First-principles data

Formula	Space group	Functional	Calculated band gap [eV]	measured
YCuSe2	P21/c	HSEsol	1.80	-
orthorhombic MgSiN<sub>2</sub>	Pna2<sub>1</sub>	hybrid DFT (HSE06)	5.53	band gap = 5.6 eV (X-ray emission and absorption)
Ba<sub>2</sub>ThSe<sub>6</sub>	I4<sub>1</sub>/amd	r2SCAN+rVV10	0.48	-
TiSi	Cmmm	DFT (r2SCAN)	0.00	TiSi (Pnma): band gap = 0 eV (metallic, no gap)